Compound, Space group, Case, Functional, Voigt–Reuss–Hill shear modulus [GPa], Young's modulus (Voigt–Reuss–Hill average) [GPa], Poisson's ratio from the Hill-averaged bulk and shear moduli, Longitudinal wave velocity of the polycrystalline aggregate [km/s], Transverse wave speed c_T in a polycrystalline solid [km/s], Θ_D (elastic) [K]
LaYTa2O8, P2/c, 2 + 2 superlattice, SevenNet-0 (machine-learned potential), 52.72, 138.0, 0.308, 5.075, 2.671, 374.0